orthorhombic Cr4Fe2AlGa (Pmmn, no. 59), under biaxial strain of -2% in the (010) plane; LDA; D(E) averaged from about 0.4 eV below to about 0.4 eV above E_F: 0.821 states/eV per atom
Sr4In3AuN4 (I4mm), +1.5% biaxial strain in the (001) plane, other dimensions held; r2SCAN; D(E) averaged from about 0.4 eV below to about 0.4 eV above E_F: 0.347 states/eV per atom; E_strained − E_unstrained: 3.583 meV/atom; average in-plane normal stress (+ tensile, − compressive): 2.028 GPa
hexagonal Mo3InO9 (P6mm, no. 183), ε_[0001] = +2.4%, uniaxial; r2SCAN; D(E) averaged from about 0.4 eV below to about 0.4 eV above E_F: 0.200 states/eV per atom; spin polarisation near the Fermi level: 70.69 %; highest spin magnetic moment among all atomic sites: 0.324 μ_B; E_strained − E_unstrained: 1.365 meV/atom; longitudinal stress in uniaxial tension (+) or compression (−): 1.487 GPa
Sc3TiN2 (P63/mmc), at 6 GPa; r2SCAN; D(E) averaged from about 0.4 eV below to about 0.4 eV above E_F: 0.633 states/eV per atom
orthorhombic Ag2MnGaSe4 (Aem2, no. 39); PBEsol; D(E) averaged from about 0.4 eV below to about 0.4 eV above E_F: 0.355 states/eV per atom; spin polarisation near the Fermi level: 61.82 %; highest spin magnetic moment among all atomic sites: 3.896 μ_B; energy per atom referenced to the I-4 atomic arrangement: 17.64 meV/atom
orthorhombic Mg6RhPt5 (Cmmm, no. 65), ε_[010] = -1.5%, uniaxial; r2SCAN; D(E) averaged from about 0.4 eV below to about 0.4 eV above E_F: 0.241 states/eV per atom; E_strained − E_unstrained: 1.025 meV/atom; longitudinal stress in uniaxial tension (+) or compression (−): -1.291 GPa
monoclinic Nb17O47 (P2/m, no. 10), in the unit cell of W17O47; MS-B86bl; D(E) averaged from about 0.4 eV below to about 0.4 eV above E_F: 0.476 states/eV per atom
tetragonal TiNi4Zn2Ge (P4/mmm, no. 123), ordered P4/mmm structure with 33% unlike-atom pairs; r2SCAN; D(E) averaged from about 0.4 eV below to about 0.4 eV above E_F: 0.640 states/eV per atom; ΔE relative to the P4/mmm ordered structure (100% unlike pairs): -47.42 meV/atom